Computed values

r²SCAN+rVV10//rev-vdW-DF2 gives the dissociation of adsorbed SiHBr2 into adsorbed SiBr2 and H on Mo(111) (remark: the same calculation in rev-vdW-DF2 missed its lab check; the path may rise further; only an estimate, as no saddle converged; further bonds break past the saddle) an Ea from the adsorbed reactant of 0.25 eV.